AlAs, Au substitutional on Al (Au_Al); DFT-r2SCAN (remark: this charge state isn't settled); shortest Au–As separation, defect charge 0: 2.49 Å; displacement of Au from the lattice site in charge state 0: 0.19 Å
GaAs, Au substitutional on Ga (Au_Ga); DFT-r2SCAN (remark: this charge state isn't settled); shortest Au–As separation, defect charge 0: 2.47 Å; displacement of Au from the lattice site in charge state 0: 0.13 Å